Calculated properties

We ran DFT-r2SCAN on C3 Nb1 Ti1 W1 (Amm2) and found that its ΔHf is -0.2 eV atom⁻¹. We ran rVV10 on Ti2Mo2S5Se3 (P3m1) and found that its elastic constant C33 is 52.63 GPa, its elastic constant C44 is 7.82 GPa and its Poisson's ratio (Voigt–Reuss–Hill average) is 0.291.